In3AlO6 (R-3)
functional: derived from HSE06, and from the study of self-trapping (r2SCAN, with the carrier's self-interaction removed), with any spin-orbit correction
computed band gap, with any spin-orbit shift, less the depth of the self-trapped hole's level: 2.31 eV

antiperovskite SnLa3N
functional: DFT (r2SCAN)
energy of the cheapest swap of two unlike atoms: 4.51 eV

LiPdCu (P3m1)
functional: DFT (r2SCAN)
density: 7.52 g/cm³
energy above competing phases: 33 meV/atom
cohesive energy: 3.43 eV/atom
states at Fermi level: 0.24 per eV per atom

cubic V2Sm2O7 (Fd-3m)
functional: r2SCAN+U
formation energy: -3.1 eV/atom

tetragonal Pd5Mg4Na (P4/mmm)
functional: DFT (PBEsol)
net magnetic moment: 0.0 μB/atom

monoclinic Sn5Zn2Cd3Cu10S20 (C2), (116) face
functional: DFT (r2SCAN)
remark: may be polar
surface energy: 0.5 J/m2

Ti3InO (Cmcm)
functional: r2SCAN+rVV10
bulk modulus: 145 GPa

monoclinic W8ScCu4Y3O32 (C2)
functional: hybrid DFT (HSE06)
formation energy: -2.3 eV/atom

triclinic NiCd4Ag7Ge4S16 (P1)
functional: r2SCANh
net magnetic moment: 0.0 μB/atom

triclinic Nb8SnTi7Sb8O48 (P1), (1-10) face
functional: DFT (r2SCAN)
surface energy: 0.9 J/m2

monoclinic RhNb (P2/m), (110) face
functional: DFT (r2SCAN)
work function: 4.4 eV

tetragonal Ga2Ag6Ba (P4/mmm)
functional: DFT (r2SCAN)
bulk modulus: 67 GPa

cubic tantalum metal (Im-3m), dilute-limit Cu incorporation
functional: DFT (r2SCAN)
heat of solution of Cu: 0.74 eV
heat of solution of Cu at saturation: 0.74 eV
change of volume by one atom of Cu: -5.7 Å³
excess of the heat at saturation over that from the element: 0.00 eV

monoclinic Nd2GeS (C2/c)
functional: DFT (r2SCAN)
formation energy: -1.7 eV/atom

trigonal Zr2O (P312)
functional: r2SCAN+rVV10
formation energy: -2.0 eV/atom

MnRh2O4 (Fd-3m), (100) surface
functional: r2SCAN+U
ionization energy: 4.3 eV

β-NpNa2O4
functional: r2SCAN+U
net magnetic moment: 0.0 μB/atom

Hf3Nb3Sn2 (R32)
functional: DFT (r2SCAN)
volume: 20 Å³/atom

monoclinic CrNa2F4 (P21/c)
functional: hybrid DFT (HSE06)
computed band gap: 3.6 eV

trigonal Al15TaC8 (P3m1)
functional: r2SCANh
formation energy: 0.0 eV/atom

triclinic Mo2Nb3Ti4 (P-1), (012) face
functional: DFT (r2SCAN)
work function: 4.3 eV

half-Heusler PtMgSb (F-43m), neutral vacant Mg site
functional: DFT (r2SCAN)
change of the net moment by a vacancy: 0.00 μB

monoclinic CdCu2GeTe3S (Cm)
functional: r2SCAN+rVV10
net magnetic moment: 0.0 μB/atom

NaCaSc3Te6 (C2), (001) surface
functional: r2SCAN+rVV10
surface energy: 0.6 J/m2